PBEsol run on α-cristobalite SiO₂(101) with a single-silanol density of 4.9 nm⁻², band of the symmetric Si-C stretch of CH3 bonded to Si (mixed with the symmetric Si-O stretch of O bonded to two Si; one mode per cell) at the reacting site before the step O-SiMe3* + AlMe3 → O-AlMe2* + SiMe4 (earlier: SiMe3(NMe2) binds at O-H and loses NMe2 as HNMe2), 1.6 nm² cell finished: mean length of the stretching bonds = 1.864 Å